First-principles data

CuIr4La2Si3 [P-4m2, no. 115] by SOGGA → near-Fermi-level density of states (DOS, window half-width ≈ 0.4 eV) 0.515 states/eV per atom
Al3Ag2Sr [P6/mmm, no. 191], copper at the silver position, 1 of 12 replaced by DFT (r2SCAN) → near-Fermi-level density of states (DOS, window half-width ≈ 0.4 eV) 0.262 states/eV per atom
RuCaO4 [I41/amd, no. 141] by DFT-LDA → largest local spin magnetic moment μ_spin 0.906 μB
GaZn2LiO4 [I-42m, no. 121], silver at the zinc position, 1 of 8 replaced by PBE0 → net μ_spin per cell 1 μB, largest local spin magnetic moment μ_spin 0.298 μB
FeRuTiGe [F-43m, no. 216], (110) slab, slab thickness = 10.4 Å by DFT (r2SCAN) (remark: doubtful: the cells may be in different spin or electronic states, so their differences needn't come from the stated change) → mean nearest-neighbour (NN) spacing 2.492 angstrom, shortest nearest-neighbor distance 2.396 angstrom
GaCu2Zr [Fm-3m, no. 225], (110) slab, slab thickness = 8.7 Å by hybrid DFT (HSE06) (remark: doubtful: it includes the strain energy of another functional's geometry) → surface energy per unit area 1.69 J m-2
ordered PbS0.25Se0.75 [Imm2, no. 44], neutral antisite lead on the selenium sublattice (site 2 of 2), cell size N_atoms = 32 by DFT-LDA → largest local spin magnetic moment μ_spin 0.020 μB
Sn2Au9Ca3 [C2/m, no. 12], zirconium at the calcium position (18-fold site), 1 of 6 replaced by DFT (PBEsol) (remark: doubtful) → substitution energy E_sub 0.68 eV
PtZrSe2Te2 [P3m1, no. 156], neutral selenium vacancy (site 3 of 4), cell size N_atoms = 36 by r2SCAN+rVV10 → near-Fermi-level density of states (DOS, window half-width ≈ 0.4 eV) 0.398 states/eV per atom
Co4HfGe6 [I-42m, no. 121], (001) slab, slab thickness = 8.5 Å by DFT (r2SCAN) → near-Fermi-level density of states (DOS, window half-width ≈ 0.2 eV) 0.499 states/eV per atom
Cu3Au-type Ir3Nb, aluminum at the niobium position, 1 of 8 replaced by LDA (VWN) → near-Fermi-level density of states (DOS, window half-width ≈ 0.4 eV) 0.515 states/eV per atom
Ag2ZnSiO4 [Pc] by DFT (PBEsol) → ΔEf -1.45 eV per atom